1. La2 Na1 O11 Sb3 (space group Pn-3, #201): r²SCAN computed smallest direct gap 1.84 eV
2. Cu2 N4 Si1 Sn3 (space group P3, #143): r2SCAN+rVV10 computed smallest direct gap 0.51 eV